Simulation summary

| compound | space group | theory | remark | energy relative to the composition-weighted average of Mg₂RuGa₃ and Mg₂RuIn₃ in their R3̄m forms [meV atom⁻¹] |
|---|---|---|---|---|
| Mg₂RuIn₂Ga | C2/m | HSE | doubtful: the cell and its end members may not have kept one structure | 20.45 |